First-principles data

compound  case  theory  remark  energy of the crystal that it was cut from relative to the bulk rutile (P42/mnm) phase [meV per cation]
unsupported orthorhombic GeO2(100) film (α-PbO2 type, Pbcn, 2 cation layers)  indexed on a 4.3 × 5.3 × 4.8 Å cell, bare  HSE06 on r²SCAN+rVV10 geometries  not checked against measurements  114.9